Calculations on As3B2Ga (P6_3mc, #186) ((0001) in-plane biaxial strain of +1%) with r2SCAN meta-GGA yield a length of lattice vector a of 3.600 angstrom, a cell length c of 17.98 angstrom, a mass density of 5.204 g/cm3, a ⟨dNN⟩ of 2.145 angstrom, a smallest first-neighbour distance of arsenic of 2.080 angstrom and a maximum first-shell bond length around arsenic of 2.433 angstrom. Calculations on Au5CaGa2 (Immm, #71) with OFR2 yield a density of states within about 0.2 eV of the Fermi energy of 0.381 states/eV per atom.